Computed values

r2SCAN with HSE06 band edges run on orthorhombic BiCuPdSe3 (bismuth copper palladium selenide) (space group P212121), V_Cu defect, under the most favorable growth conditions for the defect finished: defect formation energy at the valence band maximum (q = 0) = 1.07 eV, defect formation energy at the valence band maximum (q = -1) = 1.08 eV
r²SCAN run on triclinic Sr2Ru3O10 (strontium ruthenium oxide) (space group P-1) finished: computed minimum vertical gap between the valence and conduction bands = 0.20 eV
r2SCAN with HSE06 band edges run on chalcopyrite magnesium germanium diphosphide, O_P defect finished: ZPL for capture of a valence-band hole (initial charge state -1) = 1.24 eV, E_rel (h⁺ capture at q = -1) = 0.45 eV, average vibrational quantum for hole capture by a center of charge -1 = 29 meV, Huang–Rhys factor S (lower bound, hole capture, q = -1) = 15.8, classical hole capture barrier from the configuration coordinate diagram (initial charge -1) = 0.34 eV, emission peak energy for radiative hole capture in charge state -1 = 0.79 eV
HSE06 run on cubic boron nitride (space group F-43m), (S_N–V_N) defect complex (remark: S_N–v_N can rearrange into a lower defect; v_N can rearrange into a lower defect) finished: binding energy of the complex (E_F at the VBM, energy cost of separating the pair) = -1.34 eV, binding energy of the complex (E_F at midgap, energy cost of separating the pair) = -0.21 eV